RPBE predicts that a Hf<sub>3</sub>Zn<sub>11</sub>(010) slab [Cmmm] (remark: on (010), next to Hf and Zn, at a higher saddle than the lowest, with the bond at 1.19 Å) has a transition-state energy for splitting N2 in RPBE of 2.04 eV.
RPBE predicts that the (111) surface of Y2CuSi3 [Fmmm] (remark: on (111), next to Si and Y, at a higher saddle than the lowest, with the bond at 1.50 Å) has a transition-state energy for splitting N2 in RPBE of 1.419 eV.